Computed values

crystal & space group & system & functional & remark & result \\
\hline
Ca3UO6 & R-3 & (01-12) surface & r²SCAN & on (01−12), next to Ca and O & dissociation barrier of adsorbed H$_{2}$ (r2SCAN) 0.25 eV; r²SCAN barrier height E$_{b}$ for dissociative chemisorption of gaseous H$_{2}$ 0.065 eV; adsorption energy ΔE$_{ads}$ of H$_{2}$ dissociated into neighboring fragments, calculated with r2SCAN -0.20 eV; transition-state (TS) energy for H$_{2}$ splitting at the r2SCAN level 0.06 eV \\
spinel magnesium scandium selenide & - & (110) slab & r²SCAN & on (110), next to Sc and Se & dissociation barrier of adsorbed H$_{2}$ (r2SCAN) 1.07 eV; r²SCAN barrier height E$_{b}$ for dissociative chemisorption of gaseous H$_{2}$ 0.881 eV; adsorption energy ΔE$_{ads}$ of H$_{2}$ dissociated into neighboring fragments, calculated with r2SCAN 0.70 eV; transition-state (TS) energy for H$_{2}$ splitting at the r2SCAN level 0.88 eV \\
Nb2Te2S & P21/m & (010) surface & r²SCAN & on (010), next to Nb & dissociation barrier of adsorbed H$_{2}$ (r2SCAN) 0.33 eV; transition-state (TS) energy for H$_{2}$ splitting at the r2SCAN level -0.04 eV; adsorption energy ΔE$_{ads}$ of H$_{2}$ dissociated into neighboring fragments, calculated with r2SCAN -0.08 eV \\
cubic titanium monocarbide & - & (100) slab & r²SCAN & on (100), next to C and Ti & dissociation barrier of adsorbed H$_{2}$ (r2SCAN) 0.78 eV; r²SCAN barrier height E$_{b}$ for dissociative chemisorption of gaseous H$_{2}$ 0.68 eV; adsorption energy ΔE$_{ads}$ of H$_{2}$ dissociated into neighboring fragments, calculated with r2SCAN 0.65 eV; transition-state (TS) energy for H$_{2}$ splitting at the r2SCAN level 0.68 eV \\
Al3 Au1 Ni4 & #123 & (112) slab & r²SCAN & on (112), next to Ni & dissociation barrier of adsorbed H$_{2}$ (r2SCAN) 0.08 eV; transition-state (TS) energy for H$_{2}$ splitting at the r2SCAN level -0.21 eV \\
Ag1 As2 Er1 & #129 & (102) slab & r²SCAN & on (102), nearest to As and Er & dissociation barrier of adsorbed H$_{2}$ (r2SCAN) 0.71 eV; r²SCAN barrier height E$_{b}$ for dissociative chemisorption of gaseous H$_{2}$ 0.528 eV; adsorption energy ΔE$_{ads}$ of H$_{2}$ dissociated into neighboring fragments, calculated with r2SCAN 0.41 eV; transition-state (TS) energy for H$_{2}$ splitting at the r2SCAN level 0.53 eV \\
MoNiP2 & P63/mmc & (10-13) surface & r²SCAN & on (10−13), next to Mo & dissociation barrier of adsorbed H$_{2}$ (r2SCAN) 0.19 eV; adsorption energy ΔE$_{ads}$ of H$_{2}$ dissociated into neighboring fragments, calculated with r2SCAN -0.94 eV; transition-state (TS) energy for H$_{2}$ splitting at the r2SCAN level -0.11 eV \\
In1 N1 Y3 & #221 & (100) slab & r²SCAN & on the Y2N side of (100), next to Y & dissociation barrier of adsorbed H$_{2}$ (r2SCAN) 0.23 eV; adsorption energy ΔE$_{ads}$ of H$_{2}$ dissociated into neighboring fragments, calculated with r2SCAN -2.11 eV; transition-state (TS) energy for H$_{2}$ splitting at the r2SCAN level -0.06 eV \\
Dy5 Se4 & #166 & (10-110) slab & r²SCAN & on (1 0 −1 10), next to Dy & dissociation barrier of adsorbed H$_{2}$ (r2SCAN) 0.02 eV; adsorption energy ΔE$_{ads}$ of H$_{2}$ dissociated into neighboring fragments, calculated with r2SCAN -1.77 eV; transition-state (TS) energy for H$_{2}$ splitting at the r2SCAN level -0.14 eV \\
ordered CdTe$_{0.25}$S$_{0.75}$ & #160 & (11-20) slab & r²SCAN & on (11−20), nearest to Cd and S & dissociation barrier of adsorbed H$_{2}$ (r2SCAN) 1.08 eV; r²SCAN barrier height E$_{b}$ for dissociative chemisorption of gaseous H$_{2}$ 1.018 eV; adsorption energy ΔE$_{ads}$ of H$_{2}$ dissociated into neighboring fragments, calculated with r2SCAN 0.77 eV; transition-state (TS) energy for H$_{2}$ splitting at the r2SCAN level 1.02 eV \\
Ge1 N2 Ti4 & #63 & (130) slab & r²SCAN & on (130), next to Ti & dissociation barrier of adsorbed H$_{2}$ (r2SCAN) 0.02 eV; transition-state (TS) energy for H$_{2}$ splitting at the r2SCAN level -0.47 eV \\
C3 Hf8 N4 & #12 & (001) slab & r²SCAN & on the Hf4CN3 side of (001), next to C and Hf & dissociation barrier of adsorbed H$_{2}$ (r2SCAN) 0.26 eV; r²SCAN barrier height E$_{b}$ for dissociative chemisorption of gaseous H$_{2}$ 0.07 eV; adsorption energy ΔE$_{ads}$ of H$_{2}$ dissociated into neighboring fragments, calculated with r2SCAN -0.35 eV; transition-state (TS) energy for H$_{2}$ splitting at the r2SCAN level 0.07 eV \\